Calculations on a pair made of a beryllium substitutional on silicon and a boron substitutional on carbon in 4H-carborundum (4H polytype, charge -1, on the C site with 4 Si at 1.89 Å and the Si site with 4 C at 1.89 to 1.90 Å, atom: Si with 3 C at 1.87 to 1.91 Å and 1 B at 1.92 Å, 1.9 Å from the defect) with r²SCAN yield a Si Bader charge q (ground state) of 2.61 e and a change in Si Bader charge relative to the perfect crystal of -0.13 e.

Calculations on a surface Si atom (bonded to 3 Si, and to Cl of the adsorbate; 2.1 Å below the adsorbate-free surface's top heavy atom) beside reacted ClF3 (split into Cl (on Si) and 3 × F (on Si)) on H-terminated Si(110) (one H per top-layer Si atom) (at a coverage of 0.80/nm²) with r²SCAN on r²SCAN+rVV10 geometries (remark: other products may be lower) yield a ground-state QTAIM charge of Si of 0.47 e and a Bader charge on Si in the core-hole state, including the charge of the hole of -0.65 e.

With r²SCAN on r²SCAN+rVV10 geometries, we obtain for a Si atom (bonded to 3 Cl and Si) of intact adsorbed Si2Cl6 on clean GaN(10$\bar{1}$0) surface (at a coverage of 1.01/nm²) (remark: partly dissociated, with a bond stretched by over 18%; at best metastable, as a reacted form is lower) a ground-state QTAIM charge of Si of 1.70 e, a Bader charge on Si in the core-hole state, including the charge of the hole of 1.22 e and an adsorbate's uptake of Bader electrons in response to core ionisation (overstates the charge transfer) of 0.26.

With r²SCAN on r²SCAN+rVV10 geometries, we obtain for a Si atom (bonded to 4 O) of intact adsorbed Si(OEt)4 on pristine Al(111) (at a coverage of 0.91/nm²) (remark: the hole is probably overscreened in this small cell) a Bader charge on Si in the core-hole state, including the charge of the hole of 3.34 e and an adsorbate's uptake of Bader electrons in response to core ionisation (overstates the charge transfer) of 0.41.

With r²SCAN on r²SCAN+rVV10 geometries, we obtain for a Si atom (in Cl5Si2; bonded to 2 Cl and Si, and to O of the surface) of the adsorbed product of the step O-H* + Si2Cl6 → O-Si(SiCl3)Cl2* + HCl (SiCl3 = trichlorosilyl) on hydroxylated hexagonal La$_{2}$O$_{3}$(0001) (10.0 OH/nm²) (at a coverage of 0.83/nm²) (remark: one of several forms of this termination; the surface is metastable, as it has a lower form; the product may have lower forms) a ground-state QTAIM charge of Si of 2.09 e.

With r²SCAN on r²SCAN+rVV10 geometries, we obtain for a Si atom (in C4H13N2Si; bonded to H and 2 N, and to O of the surface) of the adsorbed product of the step O-H* + SiH(NMe2)3 → O-SiH(NMe2)2* + HNMe2 on chlorinated α-Al$_{2}$O$_{3}$(0001) slab with a terminal Cl density of 5.1 nm⁻² and a bridging OH density of 5.1 nm⁻² (at a coverage of 0.73/nm²) (remark: the product may have lower forms) a ground-state QTAIM charge of Si of 2.97 e, a Bader charge on Si in the core-hole state, including the charge of the hole of 2.69 e and an adsorbate's uptake of Bader electrons in response to core ionisation (overstates the charge transfer) of 0.30.

With r²SCAN on r²SCAN+rVV10 geometries, we obtain for a Si atom (in SiH2; bonded to 2 H, and to 2 N of the surface) of reacted SiH2I2 (split into SiH2 (on N) and 2 × I (with no bond to the surface)) on TiN(111), with a full layer of NH in the places of the next N (coverage 1.08 per nm²) (remark: an idealized termination; other products may be lower) a ground-state QTAIM charge of Si of 2.80 e, a Bader charge on Si in the core-hole state, including the charge of the hole of 2.27 e and an adsorbate's uptake of Bader electrons in response to core ionisation (overstates the charge transfer) of 0.88.

Calculations on a pair made of a gallium monovacancy and a silicon substitutional on gallium in cubic gallium monophosphide (charge -2, atom: Si with 4 P at 2.22 to 2.30 Å, part of the defect) with r²SCAN yield a Si Bader charge q (ground state) of 1.90 e.

Calculations on a surface Si atom (bonded to 4 N; 0.6 Å below the adsorbate-free surface's top heavy atom; one of 3 alike) beside intact adsorbed EtOH on clean β-Si$_{3}$N$_{4}$(10$\bar{1}$0) surface (at a coverage of 0.76/nm²) with r²SCAN on r²SCAN+rVV10 geometries (remark: a bond of the surface opens) yield a ground-state QTAIM charge of Si of 2.98 e, a Bader charge on Si in the core-hole state, including the charge of the hole of 2.77 e and an initial-state Si 2p3/2 CLS range over like atoms (max − min) of 0.18 eV.

Calculations on a Si atom (bonded to H and 3 N) of intact adsorbed SiH(NMe2)3 on clean anatase-TiO$_{2}$(101) slab (at a coverage of 0.86/nm²) with r²SCAN on r²SCAN+rVV10 geometries (remark: at best metastable, as a reacted form is lower) yield a ground-state QTAIM charge of Si of 2.93 e, a Bader charge on Si in the core-hole state, including the charge of the hole of 2.59 e and an adsorbate's uptake of Bader electrons in response to core ionisation (overstates the charge transfer) of 0.16.

With r²SCAN on r²SCAN+rVV10 geometries, we obtain for a Si atom (in SiH; bonded to H, and to 3 Pd of the surface) of the adsorbed product of the step SiH4 → SiH3* + H* on pristine Pd(111) (at a coverage of 0.95/nm²) (remark: the product may have lower forms) a ground-state QTAIM charge of Si of 2.03 e, a Bader charge on Si in the core-hole state, including the charge of the hole of 0.75 e and an adsorbate's uptake of Bader electrons in response to core ionisation (overstates the charge transfer) of 1.94.

Calculations on a pair made of hydrogen at an interstitial site and a hafnium monovacancy in hafnon (hafnium(IV) silicate) (charge state -1) with r²SCAN yield a Bader partial charge q on one silicon atom lying 2.8 Å from the defect center of 3.19 e, a Bader partial charge q on one oxygen atom lying 2.8 Å from the defect center of -1.43 e, a Bader partial charge q on one oxygen atom lying 2.9 Å from the defect center of -0.85 e, a Bader partial charge q on one silicon atom lying 3.0 Å from the defect center of 3.19 e, a Bader partial charge q on one hafnium atom lying 3.3 Å from the defect center of 2.73 e and a Bader partial charge q on one silicon atom lying 3.3 Å from the defect center of 3.18 e.